Simulation summary

GeNiPtSi in P21, uniaxial strain ∥ [100]: -0.75% by DFT (PBE) → longest Ni–neighbour distance in the first coordination sphere 3.038 angstrom, average lateral strain 0.375 %
CGe4Si4Sn in Cm, (001)-plane biaxial strain: +1.6%, cell clamped out of plane by PET-MAD-S 1.6 (machine-learned potential) → strain-induced change in total energy 6.158 meV per atom, average in-plane stress (σxx + σyy)/2 (tensile > 0) 3.024 GPa
ordered Ge1.5Si1.5N4 in C2, uniaxial strain ∥ [100]: +0.5% by PBEsol+D3(BJ) → average electron effective mass 0.38 m_0
Ag4CuNiSb2 in Pmm2 by MACE-MPA-0 (machine-learned potential) → bulk modulus K 85 GPa
ordered Mg0.2Cd0.2Zn0.6Te in R3m by RPBE → harmonic average of the effective mass of holes over crystal directions 0.323 m_0
F4KMnNa in I4mm by DFT (PBEsol) → theoretical energy band gap 1.58 eV
O9Pb3SnZr2 in P4mm by DFT (PBEsol) → heat of formation -2.21 eV per atom
GeO8Si2Zr in C2 by HSE06@PBE → theoretical minimum direct energy gap 6.341 eV
ordered W0.125Mo0.875N in P-6m2 by DFT (PBEsol) → cell length a 2.833 angstrom, lattice parameter c 22.64 angstrom, density ρ 10.21 g/cm^3, mean distance to the closest neighbouring atom 2.143 angstrom, shortest Mo–X distance (X in the first shell) 2.129 angstrom, longest Mo–neighbour distance in the first coordination sphere 2.226 angstrom
Ag7AuIn4 in P-6m2, P = 8 GPa by LAK → density of electronic states g(E) within roughly 0.4 eV on either side of the Fermi level 0.200 states/eV per atom
cubic perovskite CaHfO3 by DFT (PBEsol) → theoretical energy band gap 3.63 eV
HfO6Pb2Ru in I4/m, under biaxial strain of +2.4% in the (110) plane by CHGNet 0.3.0 (machine-learned potential) → strain-induced change in total energy 11.21 meV per atom, average in-plane stress (σxx + σyy)/2 (tensile > 0) 5.520 GPa